With r2SCAN, we obtain for (La, V)-codoped t-ZrO₂ (P42/nmc) with dopants on 6.25% and 6.25% of cation sites, respectively (0 GPa, Zr₂₈La₂V₂O₆₄ quasirandom supercell, single configuration) (remark: the same calculation in r2SCAN+rVV10 missed its lab check) an energy referenced to the monoclinic P2_1/c phase of -12.7 meV per formula unit.